DFT results

[DFT (r2SCAN)] Sc2YAs3 (P-3m1): density of states at the Fermi level = 0.099 per eV per atom
[DFT (r2SCAN)] Ca2Zn3In5 (Ibam): density of states at the Fermi level = 0.28 per eV per atom